Simulation summary

[RPBE+D4] S diffusion along the coherent interface of Cu(111) with two sheets of h-BN, matched at 1:1 surface cells, rotated by 0°, BN strained by 0.7% and 0.7% (remark: the same calculation in r2SCAN missed its lab check; an idealized interface): activation energy for migration of the S–vacancy pair on Cu sites along [1̄01] = 0.63 eV, activation energy for migration of the S–vacancy pair on Cu sites along [12̄1] = 0.63 eV, activation energy for migration of the S interstitial or interstitialcy along [1̄01] = 0.04 eV, activation energy for migration of the S interstitial or interstitialcy along [12̄1] = 0.04 eV